First-principles data

Calculations on a Mn1 Nd1 O6 Ti2(2 0 1) slab [P4_2/nmc, no. 137] with DFT (r2SCAN) yield a surface energy of 1.37 J/m2. With DFT (r2SCAN), we obtain for Cd4 N7 Ti8 [P4mm, no. 99] an elongation of the equilibrium shape of 1, a flatness of the equilibrium shape of 4.36, a share of the equilibrium shape on its main form of face of 69 % and a mean surface energy of the equilibrium shape of 0.58 J/m². With DFT (r2SCAN), we obtain for As1 Mo3 Ta1 W10 [P4/nmm, no. 129] a volume of 16.0 Å³/atom. Calculations on a Bi2 O3(1 0 -1) slab [C2, no. 5] (slab: large) with the study of adsorption in HSE06 (starting from r2SCAN's structures) yield an adsorption energy of OH by HSE06 of 1.87 eV.